Computed values

## aqueous cleavage of the In-O bond of In(OH)2(H2O)-OZn(OH)(H2O)2 (a cluster model of an oxide of In, Ga, Zn or Sn, such as IGZO or ITO) by oxalic acid, 1 M etchant, 3 more waters treated explicitly, bond from the metal to the incoming group forms first
ωB97M-V/C-PCM//B3LYP-D4 results
remark: this method missed its lab check; a structure keeps a stray imaginary mode; includes the metal's uptake of water; the metal may hold too few waters; forms with a further bridge, which can be much lower, were left out
ΔG of the product complex vs. separated reactants (25 °C): -106.3 kJ mol⁻¹

## hydrolysis of the silicon-oxygen (Si-O) bond of the SiO₂ model cluster Si(OSiH₃)₂F-OSiH₃ in water, promoted by ethanoic acid, 3 additional explicit H₂O, etchant at 1 mol L⁻¹, associative reaction path
r2SCAN-D4/SMD//B3LYP-D4 results
remark: this method missed its lab check
ΔG_RC relative to isolated reactants (T = 25 °C): 30.8 kJ mol⁻¹
ΔG_TS1 relative to the sum of the isolated reactants (Si–O bond making, T = 25 °C): 47.8 kJ mol⁻¹
relative Gibbs energy of the intermediate adduct (25 °C, separated reactants taken as zero): 35.1 kJ mol⁻¹
Gibbs free energy ΔG at 25 °C of the second transition state, involving cleavage of the Si–O bond and 2 hydrogen transfers, referenced to infinitely separated reactants: 54.1 kJ mol⁻¹
ΔG of the product complex vs. separated reactants (25 °C): 30.0 kJ mol⁻¹

## protonolysis reaction RuOF₄(g) + H₂O₂(g) → RuO(OOH)F₃(g) + HF(g)
ωB97X-D3(BJ) results
entropy of the singlet transition state relative to the separated reactants at 298 K and 1 bar: -168.4 J/(mol K)
zero-point vibrational energy contribution to the enthalpy of activation from separated reactants along the singlet path: -2.4 kJ mol⁻¹

## shorted SrRuO₃(001)/PbTiO₃(001)/SrRuO₃(001) MFM stack (tetragonal P4mm ferroelectric, RuO₂ electrode termination), 17 cation layers, PbO-terminated, cubic perovskite SrRuO₃ electrodes clamped to the film's in-plane lattice, abrupt interfaces, single-domain state, Ca-terminated top interface (all outermost film cations replaced), upward polarization toward the top interface
r2SCAN+rVV10 results
remark: not checked against measurements; sensitive to spin; a band edge is near the Fermi level in r2SCAN+rVV10, so carriers may spill into the film
out-of-plane electric field E_film (negative if opposed to the polarization P): -4.0 MV/cm

## reaction Rh(cod)(Cp)* + H* → Rh(cod)* + CpH* on Rh(100), cod: 1,5-cyclooctadiene
optB88-vdW//rev-vdW-DF2 results
remark: this method puts whole depositions too far uphill
reaction energy with each species adsorbed separately: -1.88 eV

## ZrC (Fm-3m), interstitial Sb
PBEsol on r2SCAN geometries results
remark: not checked against measurements; it pushes an atom of C off its site
E_sol(Sb) vs. bulk Sb: 8.24 eV

## Al₃As₄In (P4̄3m, no. 215), interstitial Ru atom (Ruᵢ), atomically ordered alloy, growth limit most favourable to defect formation, ruthenium chemical potential of -0.6 eV measured from the element
r2SCAN with HSE06 band edges results
remark: a lower state may be missing; an unsure finite-size correction; not checked against measurements
formation energy at the VBM for charge state +3: 2.33 eV

## Zn_Co at the Si-terminated CoSi₂(111)/Ta-terminated WC-type TaN(0001) coincidence interface, interfacial solute density of one atom per 0.86 nm², 7:12 surface cells in coincidence at 10.9°, TaN side strained by -2.2% and -2.2%
RPBE results
remark: not checked against measurements; an idealized interface, with no sites tried inside the TaN
segregation energy at the most stable site, relative to a substitutional site in bulk CoSi₂ (negative = favorable segregation): -0.47 eV

## OsAl (Pm-3m), free-standing 0.45 nm diameter [111] nanowire, 6 atoms per repeat, as Al3Os3, 300 K, current along the wire
PBEsol + non-self-consistent spin-orbit coupling on rescaled r2SCAN geometries results
remark: not checked against measurements
G_ball: 4.00 G₀
ballistic Landauer conductance per cross-sectional area G/A: 1.99 ×10¹⁵ S/m²
area-normalized ballistic conductance relative to bulk: 1.59
electrical conductivity normalized to the bulk value for the same constant relaxation time: 1.38

## aluminum fluoride, primary knock-on aluminum atom, α-AlF₃ structure, struck atom bonded to 6 F, 176-atom cell, T = 0 K, recoil along [1 -0.14 -0.86 -0.18] (four-index hexagonal axes), 22° off the nearest bond vector, passing 0.5 Å from the F atom 4.1 Å ahead
r2SCAN molecular dynamics results
remark: not checked against measurements; from the kinematics of one head-on collision with a free atom
E_min of Xe ions to transfer E_d (any surviving defect): 95.1 eV
electron beam energy threshold for any lasting displacement damage: 457 keV

## (101) surface of α-cristobalite SiO₂ with 4.9 Q³ silanols/nm², band of the bend of OH bonded to Si and Zn (one mode per cell) at the reacting site before the step Zn-O-H* + Hf(NMe2)4 → Zn-O-Hf(NMe2)3* + HNMe2 (earlier: ZnMe2 binds at O-H and loses Me as CH4, then H2O replaces the grafted group's Me with OH, releasing CH4), cell covering 1.6 square nanometres
rev-vdW-DF2 results
remark: not checked against measurements
infrared intensity per cell for polarization perpendicular to the surface: 22 km/mol

## (2×1)-O phase on Mo(110), with half a monolayer of O in threefold hollow sites, one impact of a neutral 50 eV Ar atom, incident at 30° from the normal, on a line that passes 0.18 Å from Mo at the top and 1.82 Å from O 1.1 Å above the top, slab at 0 K, at the moment of the greatest force on the projectile
r2SCAN+rVV10 on r2SCAN geometries results
remark: not checked against measurements; one trajectory, not a mean
PE vs. resting slab + distant projectile: 36.00 eV